Relaxed structures from a DFT study of cleavage through a sheet of Nb on Ti sites in the (100) plane of TiN (Fm-3m); 2.79 Nb per nm² or 1 per 4 primitive cells of the plane, neutral cell, cut between atomic planes 2.12 Å apart, with Ti and N outermost on both sides

They can include metastable forms, forms that only their symmetry keeps from distorting, and reference structures, such as a clean host or a free molecule. Many lattices were held, and may come from another functional. Learned potentials proposed many of the starting structures, and made any amorphous part.

A slab (24 N, 1 Nb and 23 Ti atoms), relaxed in r2SCAN with the first 16 atoms held:
48
Lattice="5.9841 0 0 0 5.9841 0 0 0 23.1" pbc="T T F"
Ti 0 0 10.481
Ti 2.993 0 10.481
N 1.496 1.496 10.481
N 4.489 1.496 10.481
Ti 0 2.992 10.481
Ti 2.993 2.992 10.481
N 1.496 4.488 10.481
N 4.489 4.488 10.481
N 0 0 12.597
N 2.993 0 12.597
Ti 1.496 1.496 12.597
Ti 4.489 1.496 12.597
N 0 2.992 12.597
N 2.993 2.992 12.597
Ti 1.496 4.488 12.597
Ti 4.489 4.488 12.597
N 1.496 1.496 6.206
N 4.489 1.496 6.209
N 1.496 4.488 6.209
N 4.489 4.488 6.205
Ti 0 -0.001 6.381
Ti 2.993 -0.001 6.381
Ti 0 2.992 6.381
Ti 2.993 2.992 6.381
N 0 0 8.357
N 2.993 0 8.357
Ti 1.496 1.496 8.397
Ti 4.489 1.496 8.394
N 0 2.992 8.357
N 2.993 2.992 8.357
Ti 1.496 4.488 8.394
Ti 4.489 4.488 8.394
Ti 0.002 0.001 14.695
Ti 2.991 0.001 14.695
N 1.496 1.496 14.718
N 4.489 1.496 14.719
Ti 0.002 2.99 14.695
Ti 2.991 2.99 14.695
N 1.496 4.488 14.719
N 4.489 4.488 14.668
Ti 1.496 1.496 16.713
Ti 4.489 1.496 16.705
Ti 1.496 4.488 16.705
Nb 4.489 4.488 16.702
N 0.02 0.019 16.917
N 2.973 0.019 16.917
N 0.02 2.972 16.917
N 2.973 2.972 16.917

A periodic cell of the crystal with a sheet of the guest (NbTi23N24), relaxed in r2SCAN:
{"group": "P4/mmm", "cell": {"a": 5.984, "c": 12.763}, "sites": [["N", "1a", 0, 0, 0], ["N", "1c", 0.5, 0.5, 0], ["N", "2f", 0, 0.5, 0], ["N", "2g", 0, 0, 0.3321], ["N", "2h", 0.5, 0.5, 0.329], ["N", "4i", 0, 0.5, 0.3336], ["N", "4k", 0.244, 0.244, 0.5], ["N", "8r", 0.2497, 0.2497, 0.1664], ["Nb", "1d", 0.5, 0.5, 0.5], ["Ti", "1b", 0, 0, 0.5], ["Ti", "2e", 0, 0.5, 0.5], ["Ti", "2g", 0, 0, 0.1646], ["Ti", "2h", 0.5, 0.5, 0.1652], ["Ti", "4i", 0, 0.5, 0.1675], ["Ti", "4j", 0.2497, 0.2497, 0], ["Ti", "8r", 0.2509, 0.2509, 0.3329]]}
